[DFT-PBE] CrO₃Y (No. 62), -1% biaxial strain parallel to (100) (remark: not the ground state; doubtful): electron effective mass = 2.44 electron masses